Calculated properties

Calculations on O₂₂Sn₅W₈ in P6₃/m, #176 with r2SCAN meta-GGA yield a calculated band gap of 1.72 eV. With HSE06 hybrid DFT, we obtain for In26GaP27 in F-43m a calculated band gap of 1.45 eV. With r2SCAN meta-GGA, we obtain for AsO₆₄Sc₁₅Ta₁₆ in C2, #5 a calculated band gap of 3.38 eV. Calculations on Ba₂NdO₁₁V₃ in P2₁/c, #14 with HSE06 hybrid DFT (remark: 4f levels left out) yield a calculated band gap of 5.23 eV. With r2SCAN meta-GGA, we obtain for B₆Co₂₁Sc₂ in Fm-3m, #225 a calculated band gap of 0.00 eV. Calculations on BiF₈KSr₂ in I4/mmm, #139 with HSE06 hybrid DFT yield a calculated band gap of 7.06 eV. With r2SCANh, we obtain for Ag16Zn8HfSi7O32 in P1 a calculated band gap of 1.87 eV. With r2SCAN+U, we obtain for BiNiVO5 in P-1 a calculated band gap of 2.91 eV.